compound, system, method, remark, result
HfO2-on-SiO2 dielectric stack on the (001) surface of silicon, "O vacancy (charge 0; 0.1 Å into the amorphous SiO2 from the SiO2/HfO2 interface nearest the channel's upper face; nearest its centre are Si at 1.2 Å, Hf at 1.9 Å and O at 2.3 Å) in a stack", PBEsol on HSE06 geometries, atoms' shifts narrowly missed their lab check; one small model of the interface, "defect-induced initial-state ΔE_B(Hf 4f) for one atom at a distance of 2.6 Å from the defect center -0.21 eV; defect-induced initial-state ΔE_B(O 1s) for one atom at a distance of 2.7 Å from the defect center 0.12 eV; initial-state contribution to the defect-induced O 1s binding-energy shift ΔE_B, averaged over 2 atoms at a distance of 2.8 Å from the defect center 0.03 eV; defect-induced initial-state ΔE_B(O 1s) for one atom at a distance of 3.5 Å from the defect center 0.10 eV; defect-induced initial-state ΔE_B(Hf 4f) for one atom at a distance of 3.7 Å from the defect center -0.05 eV; initial-state contribution to the defect-induced O 1s binding-energy shift ΔE_B of an individual atom 3.7 Å from the defect center (algebraically lower of 2 distinct shifts at that distance) 0.09 eV"
monoclinic HfO2(001) between Ti3AlC(001) electrodes, "Mg on Hf's site (2.9 Å into the monoclinic HfO2(001) from the electrode's outer plane; nearest its centre are Mg at 0.0 Å, O at 1.9 Å and O at 2.0 Å) in a stack", PBEsol on r2SCAN geometries, atoms' shifts narrowly missed their lab check; one small model of the interface; the stack's own moments are left out, "defect-induced initial-state ΔE_B(Hf 4f) for one atom at a distance of 3.3 Å from the defect center -0.20 eV; defect-induced initial-state ΔE_B(Ti 2p) for one atom at a distance of 3.3 Å from the defect center 0.14 eV; initial-state contribution to the defect-induced Hf 4f binding-energy shift ΔE_B of an individual atom 3.5 Å from the defect center (algebraically lower of 2 distinct shifts at that distance) -0.30 eV; initial-state ΔBE(Hf 4f) due to the defect (single atom, higher ΔBE of 2 site types 3.5 Å from defect center) -0.06 eV; defect-induced initial-state ΔE_B(Al 2p) for one atom at a distance of 3.5 Å from the defect center -0.04 eV; defect-induced initial-state ΔE_B(O 1s) for one atom at a distance of 3.5 Å from the defect center -0.11 eV"